DFT results

Formula & Symmetry & Functional & Remark & Photon energy at which the direct absorption coefficient reaches 1 μm⁻¹ [eV] & Theoretical E_onset − E_g [eV] & Photon energy at which the direct absorption coefficient reaches 10 μm⁻¹ [eV] & Absorption coefficient at 589 nm from direct transitions [per μm] & Ideal solar conversion efficiency of a 0.5 micron thick PV cell without phonon-assisted absorption [%] \\
\hline
FeMg3Si2O8 & Pmc2_1 & r²SCAN+U shifted to the HSE06 gap & - & 5.40 & 1.67 & 6.76 & 0.00 & 0.0 \\
V2DyK2RbO8 & P-3m1 & r²SCAN shifted to the HSE06 gap & 4f levels left out & 5.11 & 0.13 & 5.39 & 0.00 & 0.0 \\
Ra2PuO2(PO4)2 & C2/m & r²SCAN shifted to the HSE06 gap & - & 3.30 & 0.24 & 3.55 & 0.00 & 2.4 \\
SrRb2CsCl5 & Immm & r²SCAN+rVV10 shifted to the HSE06 gap & - & 6.11 & 0.26 & 7.21 & 0.00 & 0.0 \\
Ca2(O2)Cl3 & C2/m & r²SCAN shifted to the HSE06 gap & - & 3.68 & 0.08 & 7.69 & 0.00 & 0.2 \\
C12H32Cl2CuN4O8 & P-1 & r²SCAN+rVV10 shifted to the HSE06 gap & - & 4.86 & 1.42 & 4.90 & 0.00 & 0.0 \\
C14H12O2 & P-1 & r²SCAN+rVV10 shifted to the HSE06 gap & - & 3.67 & 0.10 & 4.39 & 0.00 & 0.6 \\
KF3 & P2_12_12_1 & r²SCAN shifted to the HSE06 gap & - & 4.36 & 0.01 & 4.42 & 0.00 & 0.0 \\
CaGe(SO4)3 & R3c & r²SCAN shifted to the HSE06 gap & - & 5.37 & 0.68 & 7.28 & 0.00 & 0.0 \\
ReCoF6 & R-3 & r²SCAN+U shifted to the HSE06 gap & - & 4.46 & 0.48 & 4.49 & 0.00 & 0.0 \\
LaBr2F & P6_3/mmc & r²SCAN+rVV10 shifted to the HSE06 gap & - & 4.98 & 0.05 & 5.28 & 0.00 & 0.0 \\
PaTlCsBr6 & P-31c & r²SCAN+rVV10 shifted to the HSE06 gap & - & 4.48 & 1.29 & 5.65 & 0.00 & 0.1 \\